{"formula": "glassy InGaZnO4", "case": "Ga atom (bonded to 4 O; 3.37 Å from the defect) (the lower in coupling of 2 such) at interstitial H (charge -1; as a hydroxyl; nearest metals Ga at 2.5 Å, Ga at 2.5 Å, Zn at 2.6 Å, Zn at 3.0 Å and In at 3.3 Å)", "xc": "LAK on r²SCAN geometries", "remark": "such values missed their lab check; a learned potential made the glass; it may ionize in a larger cell; metals trap two of the electrons, and in HSE06 such forms are almost never as stable as charge +1; includes a lasting rearrangement of the glass", "C_Q(⁷¹Ga) [MHz]": -22.0}